Calculated properties

LAK gives BaIn2TeSe3 (space group C2) (-3% biaxial strain in the (100) plane) a computed smallest direct gap of 2.310 eV.
PBEsol gives BaNiF6 (space group R-3m) (+1% uniaxial strain along [1-100]) a computed smallest direct gap of 1.444 eV.
HSE06 gives Ag2AuAsSe4 (space group I-4) (remark: doubtful) a computed smallest direct gap of 0.206 eV.
HSE06 predicts that Sc₂InGaN₄ (space group #38) (-2.4% [100] uniaxial strain) has a computed smallest direct gap of 3.056 eV.
r²SCAN predicts that rhombohedral tetraaluminium tricarbide (-1% (101̄0) biaxial strain) has a computed smallest direct gap of 2.323 eV.
revPBE0 gives TiPdGe (space group F-43m) (-1.5% biaxial strain in the (110) plane) a computed smallest direct gap of 2.603 eV, an energy relative to the unstrained cell of 6.255 meV/atom and a mean in-plane stress, positive in tension of -4.163 GPa.
B1WC gives Cd₄SSe₂Te (space group #115) a computed smallest direct gap of 1.239 eV.
LDA predicts that KNa₄Cl₅ (space group #166) has a computed smallest direct gap of 4.936 eV.
GW (G₀W₀@HSE06) gives LiTlSSe (space group #24) a computed smallest direct gap of 2.312 eV.
r2SCANh gives Mg₃ZnTe₄ (space group #215) a computed smallest direct gap of 2.929 eV.
HSE06 predicts that RhAsS (space group #29) has a computed smallest direct gap of 2.302 eV.
PBEsol predicts that Li₅NCl₂ (space group #166) has a computed smallest direct gap of 2.081 eV.